Simulation summary

With DFT-PBEsol, we obtain for the band of the Ge-H stretch of GeH bonded to two Ge (one mode per cell) at the reacting site after the step GeH3* → GeH* + H2(g) (at two bonded surface atoms (Ge-GeH3 and Ge-H)) on otherwise H-terminated Ge(110) (cell area 1.4 nm²) (remark: the product may have lower forms) an average length of the stretching bonds of 1.602 Å.